DFT results

Compound, Space group, Method, Remark, Excess enthalpy over a mechanical mixture of I4/m Mg₄NbO₅ and I4/m Mg₄NbS₅ [meV per atom]
Mg4 Nb1 O1 S4, "Cm, monoclinic", PBEsol, doubtful: the cell and its end members may not have kept one structure, 79.01